Computed values

Q: What does TASK give for V_C near the interface of SiO2 on the polar faces of 4H-SiC (3.8 Å inside 4H-SiC from interface 1, SiO2/4H-SiC on the (0001) Si face) (remark: one site in one model; the same calculation in HSE06 missed its lab check)?
A: The (+2/+1) charge transition level above the VBM of 4H-SiC is 1.14 eV, the (+1/0) charge transition level above the VBM of 4H-SiC is 1.41 eV, the (0/-1) charge transition level above the VBM of 4H-SiC is 2.24 eV and the (-1/-2) charge transition level above the VBM of 4H-SiC is 2.26 eV.